DFT results

| crystal | space group | experimental value | theory | shear modulus of elasticity [GPa] | modulus of elasticity [GPa] |
|---|---|---|---|---|---|
| WBeB | I41md | - | DFT-PBEsol | 199 | 485 |
| Sc₄PbCBi | I4mm, No. 107 | - | DFT-PBEsol | 41 | 106 |
| HgCaOCl₂ | P2₁/m, No. 11 | - | r²SCAN+rVV10 | 14 | 36.8 |
| Zn₂BaN₂ | P3̄m1, No. 164 | - | DFT-r2SCAN | 71 | 175 |
| Al₂BaTeI₆ | P1, No. 1 | - | r²SCAN+rVV10 | 5.7 | 14.7 |
| PaAgLa₂O₆ | P6₃/mmc, No. 194 | - | DFT-r2SCAN | 32.8 | 91 |
| InB5O8(OH)2 | C2 | - | DFT-r2SCAN | 114 | 287 |
| CaHSeI | Ima2 | - | r²SCAN+rVV10 | 10.3 | 25.9 |
| zincite (zinc monoxide) | - | shear modulus = 44.2 GPa, Young's modulus = 126 GPa (wurtzite, single crystal, average computed from measured stiffnesses) | DFT-r2SCAN | 42 | 115 |
| GaCuGe | F4̄3m, No. 216 | - | DFT-r2SCAN | 26.7 | 73.1 |
| yttrium selenide fluoride | P4/nmm, No. 129 | - | DFT-r2SCAN | 52 | 133 |
| filled skutterudite Os₄ThP₁₂ | - | - | DFT-r2SCAN | 139 | 335 |
| CsSrPSeS3 | Pnma | - | r²SCAN+rVV10 | 8.9 | 23.3 |
| dreyerite (bismuth vanadium tetraoxide) | - | - | DFT-r2SCAN | 38 | 103 |
| TiZr₃NaN₅ | C2/m, No. 12 | - | DFT-r2SCAN | 164.5 | 399 |
| Sc₄TbS₅ | I4/m, No. 87 | - | DFT-PBEsol | 55 | 140 |
| YPd2In | Fm-3m | - | DFT-r2SCAN | 34 | 93 |
| terbium orthoniobate | C2/c, No. 15 | - | DFT-r2SCAN | 63 | 166 |
| LiClF2 | C2 | - | r²SCAN+rVV10 | 10.4 | 27.5 |
| RbBrCl₂ | Pnma, No. 62 | - | r²SCAN+rVV10 | 6.5 | 17.2 |
| perovskite yttrium orthoscandate | - | - | DFT-r2SCAN | 89 | 230 |
| chalcopyrite BeSiAs2 | I-42d | - | DFT-r2SCAN | 64 | 153 |
| Ni₄LaSrAs₂P₂ | P4/mmm, No. 123 | - | DFT-r2SCAN | 43 | 109 |
| V₂ZrHgO₈ | I4̄, No. 82 | - | DFT-r2SCAN | 47 | 129 |
| BiTaO4 | Pnna | - | DFT-r2SCAN | 49 | 127 |
| AuRbH₂ | R3̄m, No. 166 | - | DFT-r2SCAN | 3 | 8.3 |
| EuTiN2 | R-3m | - | DFT-r2SCAN | 127.8 | 314 |
| In2O3 | Pbcn | In2O3 (phase not stated): Young's modulus = 160.03 GPa (film, 298 K, crystallised by plasma bombardment at -800 V bias, on glass, 30 nm indentation depth, nanoindentation) | DFT-r2SCAN | 75 | 198 |
| GaBeCo₄Si₂ | R3̄m, No. 166 | - | DFT-r2SCAN | 111 | 286 |
| Ga₃Mo₂B₂ | Cmmm, No. 65 | - | DFT-r2SCAN | 83.8 | 220 |
| cubic perovskite lead metagermanate | - | - | DFT-r2SCAN | 120 | 298 |
| Mg2Rh5SiB2 | P4/mbm | - | DFT-r2SCAN | 106.6 | 275 |